| Compound | System | Method | Remark | Quadrupole coupling C_Q of ¹⁷O [MHz] | Field-gradient asymmetry η |
|---|---|---|---|---|---|
| amorphous InGaZnO4 of low density (4.75 g/cm³) | O atom (bonded to 3 In and 1 Ga; to 2 In and 1 Ga without the defect; 2.83 Å from the defect) at interstitial H (charge -1; as H on metal; nearest metals In at 1.7 Å, Zn at 3.2 Å, Ga at 3.4 Å, Ga at 3.7 Å and Zn at 3.8 Å) | r2SCAN | such values missed their lab check; a learned potential made the glass; usually not the lowest form at this charge | -3.11 | 0.46 |